Simulation summary

α-cristobalite SiO<sub>2</sub>(101) surface with 4.9 single silanol groups per nm², band of the antisymmetric N-C stretch of CH3 bonded to N (mixed with the rock of CH3 bonded to N; the lower in wavenumber of 2 such; one mode per cell) at the reacting site after the step O-H* + HfCp(NMe2)3 → O-Hf(C5H5)(NMe2)2* + HNMe2, computational cell 1.6 nm² in area
functional: DFT (PBEsol)
remark: not checked against measurements; the product may have lower forms
IR intensity per cell with the field normal to the surface: 0.4 km/mol